DFT results

r2SCAN+rVV10 run on clean Mo(110), reaction Mo(NMe2)4 → Mo(NMe2)3* + NMe2* (Mo(NMe2)4 = tetrakis(dimethylamido)molybdenum) at a full inhibitor layer of bis(dimethylamino)dimethylsilane (bound by SiMe2(NMe2)2 → SiC6H17N2* + ½ H2; 2.0 per nm²), less one molecule per cell,, 1.54 nm² cell (remark: not checked against measurements; from a constrained structure, not a true saddle; the inhibitors move aside, over an unknown barrier) finished: transition-state energy (relative to the separated reactants) = -1.42 eV, activation barrier (from the adsorbed state) = 0.29 eV, shift of the transition-state energy by the inhibitor (inhibited less uninhibited surface, each at its best site) = 2.85 eV